Simulation summary

We ran HSE06-D3(BJ)//r2SCAN+rVV10 with a ωB97M-V cluster correction on the etch step H2O2(g) → H2O (near the surface, with no covalent bond to it) + O (on its neighbour Si and the site's own Ge), with the surface's Si-Ge (the named bond) parted (the first reaction of H2O2 near the Ge-Si dimer bond of (*Ge)2(*SiH)GeH) on Si0.5Ge0.5(100)-(2×1), with one H on each dimer atom (1.22 nm² cell) (remark: not checked against measurements; one random arrangement of the alloy) and found that its adsorption energy before reaction (negative if bound) is -0.24 eV and its reaction energy (from the separated reactants to the product) is -4.83 eV.